Formula  Case  Method  Remark  Result
an O vacancy with added 2 F near the interface of HfO2/SiO2 on Si(001) (model 2)  0.0 Å into the Si from interface 1, the upper (001) face of Si against SiO2  r2SCAN  one site in one model; not checked against measurements  energy required to remove 2 F as free atoms, with the charge staying at 0 9.93 eV; binding energy vs. 2 free F atoms (bound if > 0), Fermi energy at the valence-band maximum of Si 9.93 eV; E_b relative to 2 isolated F atoms (E_b > 0 if bound), E_F at midgap of Si 9.93 eV; dissociation energy into 2 free F atoms, Fermi level at the CBM of Si 9.93 eV
an O vacancy with added 2 F near the interface of SiO2 on GaN(1-100)  0.7 Å into the amorphous SiO2 from interface 1  r2SCAN  one site in one model; not checked against measurements  energy required to remove 2 F as free atoms, with the charge staying at +1 9.59 eV; energy required to remove 2 F as free atoms, with the charge staying at 0 9.73 eV; E_b relative to 2 isolated F atoms (E_b > 0 if bound), E_F at the valence band maximum of GaN 9.59 eV; binding energy relative to 2 atomic F (positive if bound), Fermi level at the center of the GaN bandgap 9.73 eV; energy to remove 2 F atoms to the free-atom limit, Fermi level at the bottom of the GaN conduction band 9.73 eV